We ran r2SCAN+rVV10 on initially bare Au(111), after adsorbing 4.6 Cl per nm² (0.87 nm² cell) (remark: this method missed its lab check on level shifts) and found that its φ is 5.97 eV and its change in work function from the unmodified surface is 0.70 eV.
We ran rev-vdW-DF2//r2SCAN+rVV10 on W(110) with 3.5 × 10¹⁴ Cl atoms/cm² adsorbed onto its 0.5 ML (2×1) phase of threefold-hollow O (in-plane supercell area: 1.13 nm2) (remark: r2SCAN+rVV10 missed its lab check on level shifts) and found that its φ is 5.14 eV and its change in work function from the unmodified surface is -0.12 eV.